At the HSE03 level, AuInSb [I4mm] shows an atomic volume of 23.2 Å³ per atom.

At the r2SCAN meta-GGA level, CaIn2Sb [No. 123] shows an atomic volume of 27.1 Å³ per atom.

According to SevenNet-l3i5 (machine-learned potential), TiFePd2 [No. 139] has an atomic volume of 14.3 Å³ per atom.

At the GAM level, Sc2FeSn4Ge2 [No. 139] shows an atomic volume of 21.6 Å³ per atom.

At the DFT (PBEsol) level, Cu2SiSe3 [Cc] (+4.5% biaxial strain in the (100) plane) shows an atomic volume of 21.6 Å³ per atom.

At the r2SCAN meta-GGA level, Ag2HgGeSeTe3 [No. 8] (Cm site ordering, fraction of unlike pairs = 50%) shows an atomic volume of 30.7 Å³ per atom.

According to DFT (PBEsol), Nb3Ru [No. 63] (+2% equibiaxial strain in (001)) has an atomic volume of 16.6 Å³ per atom.

At the r²SCAN+rVV10 level, ScSb3Se6 [No. 166] shows an atomic volume of 26.6 Å³ per atom.

According to DFT (PBEsol), InYAl2N4 [P3m1] (-3% biaxial strain in the (0001) plane) has an atomic volume of 12.9 Å³ per atom.

According to rVV10, C12H16Cl2AuN4O2 [No. 2] (P = 4 GPa) has an atomic volume of 8.6 Å³ per atom.

According to r2SCAN meta-GGA, PbZn3SSe3 [No. 156] has an atomic volume of 25.1 Å³ per atom.

At the rev-vdW-DF2 level, InGaS3 [No. 36] shows an atomic volume of 22.5 Å³ per atom.